PET-OMat-S (machine-learned potential) predicts that Cd3HgZn4Se8 (R3m) (remark: without LO-TO splitting) has an ω_max(Γ) of 219 1/cm.
PBEsol predicts that monoclinic BiSbTe2Se2 (Cm) (remark: doubtful: the cell's symmetry or starting geometry may have kept it from a lower structure) has an a-axis length of 16.38 angstrom, a unit-cell parameter b of 4.244 angstrom, a c-axis length of 5.908 angstrom, a density of 6.418 g/cc, an average nearest-neighbor distance ⟨d_NN⟩ of 2.709 angstrom and a shortest Se–X distance (X in the first shell) of 2.610 angstrom.